DFT results

Nd6RuO12 [R-3] (gap: own, wavelength: 248, period: 100, width: 30, height: 150) was studied in r2SCAN with the gap of VASP's r2SCAN, with independent particles, where its film's refractive index n at 248 nm equals 2.47 and its film's extinction coefficient k at 248 nm equals 0.42.
Mn2VO5 [C2/c, monoclinic] (gap: G0W0, wavelength: 248, period: 100, width: 30, height: 150) was studied in r2SCAN+U with the gap of VASP's G0W0 from r2SCAN, with independent particles, where its film's refractive index n at 248 nm equals 2.24 and its film's extinction coefficient k at 248 nm equals 1.25.
Cd4Te3S [Pmn2_1, orthorhombic] (gap: G0W0, wavelength: 248, period: 100, width: 30, height: 150) was studied in r2SCAN+rVV10 with the gap of G0W0 from r2SCAN, with independent particles, where its film's refractive index n at 248 nm equals 2.77 and its film's extinction coefficient k at 248 nm equals 1.90.
Sc6ZnTe2 [P-62m, hexagonal] (gap: HSE06, wavelength: 248, period: 100, width: 30, height: 225) was studied in r2SCAN, with independent particles, where its film's refractive index n at 248 nm equals 2.31 and its film's extinction coefficient k at 248 nm equals 1.98.
Within r2SCAN+U with the gap of VASP's G0W0 from r2SCAN, with independent particles, MgMnF6 [R-3] (gap: G0W0, wavelength: 248, period: 100, width: 30, height: 150) is found to have a film's refractive index n at 248 nm of 1.65 and a film's extinction coefficient k at 248 nm of 0.00.
Within PBEsol, with independent particles, La4ZrN5 [I4, tetragonal] (gap: HSE06, wavelength: 248, period: 100, width: 30, height: 150) is found to have a film's refractive index n at 248 nm of 2.59 and a film's extinction coefficient k at 248 nm of 1.49.
Within r2SCAN, with independent particles, α-titanium(II) oxide [C2/m, monoclinic] (gap: HSE06, wavelength: 248, period: 100, width: 30, height: 150) is found to have a film's refractive index n at 248 nm of 1.91 and a film's extinction coefficient k at 248 nm of 0.99.
Within r2SCAN+rVV10 with the gap of HSE06, with independent particles, Cd4Se3S [Pmn2_1, orthorhombic] (gap: HSE06, wavelength: 248, period: 100, width: 30, height: 300) is found to have a film's refractive index n at 248 nm of 2.89 and a film's extinction coefficient k at 248 nm of 1.29.
cubic BaTiO3 [Pm-3m] (gap: G0W0, wavelength: 248, period: 100, width: 30, height: 150) was studied in r2SCAN with the gap of G0W0 from r2SCAN, with independent particles, where its film's refractive index n at 248 nm equals 2.95 and its film's extinction coefficient k at 248 nm equals 0.92.